{"compound": "rutile titanium(IV) oxide", "space_group": "P4_2/mnm", "system": "Mo_Ti defect, charge 0, spin 1, about C2h symmetry, nucleus: O with 2 Ti at 1.89 to 1.95 Å and 1 Mo at 2.05 Å, 2.05 Å from the atom with the most spin, mean of 2 alike", "method": "r²SCAN on HSE06 geometries", "remark": "the sign means little, as η is near 1", "nuclear quadrupole coupling constant of ¹⁷O [MHz]": 1.76}
{"compound": "beta-gallia", "space_group": "C2/m", "system": "Pb_Ga defect, charge 0, spin 1/2, on the Ga site with 6 O at a mean 2.00 Å, about Cs symmetry, nucleus: O with 3 Ga at 1.87 to 2.07 Å and 1 Pb at 2.28 Å, 2.28 Å from the atom with the most spin", "method": "r²SCAN on HSE06 geometries", "remark": "this charge is never the stable one", "nuclear quadrupole coupling constant of ¹⁷O [MHz]": -2.53, "site spin magnetisation (Voronoi-cell integration) [electrons]": 0.085}